PBE+D3 predicts that InAl2BSb4 (R3m) (remark: doubtful) has a density of states within about 0.4 eV of the Fermi energy of 0.072 states/eV per atom.

DFT-r2SCAN gives TiCuAl4 (No. 119) a density of states within about 0.4 eV of the Fermi energy of 0.407 states/eV per atom.

DFT-PBEsol predicts that Sc2InGaN4 (No. 11) has an a-axis lattice constant of 5.449 Å, a cell parameter along the b axis of 3.153 Å, a lattice parameter c of 10.46 Å, a density of 6.183 g cm⁻³, a mean nearest-neighbor separation of 2.194 Å and a cell angle beta (conventional cell) of 98.95 deg.

r²SCAN+rVV10 predicts that Tl2O (R-3m) has an effective mass of electrons of 0.17 m_0.

DFT-PBE gives a neutral vacancy on the cadmium sublattice (VCd) in CdBiO2Br (No. 11) (30-atom cell, from the pure elements) (remark: doubtful: it includes the strain energy of another functional's geometry) an energy of formation of 4.54 eV.

WC gives a (0001)-oriented film of cobalt (about 14 Å thick, with Pd for the outermost Co) a net magnetization of 1.22 μ_B/atom.

DFT-PBEsol gives a neutral As interstitial in BaTi2As2O (P4/mmm) (24-atom cell) a density of states within about 0.4 eV of the Fermi energy of 0.487 states/eV per atom.

DFT-PBEsol predicts that GeBi2Te4 (No. 119) has a max. Γ phonon freq. (computed cell) of 105.8 cm^-1.

DFT-PBE gives ordered Sc0.5In0.5N (No. 12) (remark: doubtful) a hole effective mass (harmonic mean over directions) of 0.616 m_0.

optB88-vdW gives the (001) surface of Ta3Ge4Si2 (C2) (20.0 Å film) a work function Φ of 4.51 eV.

DFT-PBE gives the (010) surface of LuScAlN3 (Imm2) (6.8 Å film) an ionization potential (IP) of 3.58 eV.

DFT-PBE predicts that a sheet of 2H-WSSe (P63mc) (2 layers) has a hole effective mass (harmonic mean over directions) of 1.027 m_0.

HSE06@PBE predicts that a 2D form of skippenite (Bi2Se2Te) (2 layers) has an ionization potential (IP) of 5.74 eV.

DFT (LDA) predicts that Mg substituting for Si (site 4 of 4) in SnSi4 (C2/m) (1 in 24) has a total spin moment per cell of 0.070 μ_B and a largest local spin magnetic moment μ_spin of 0.003 μ_B.

DFT-PBE predicts that antimony substituting for sulfur (SbS) (site 1 of 5) in ordered Cd0.4Zn0.6S (No. 160) (20% Sb) (remark: doubtful) has a total spin moment per cell of 0.224 μ_B and a largest local spin magnetic moment μ_spin of 0.091 μ_B.

DFT-PBEsol predicts that ordered Hf0.5Ti0.5Si (100) (No. 31) (3.7 Å film) has a mean nearest-neighbor separation of 2.511 Å, a film thickness (nucleus to nucleus) of 2.134 Å and a shortest nearest-neighbor distance of 2.413 Å.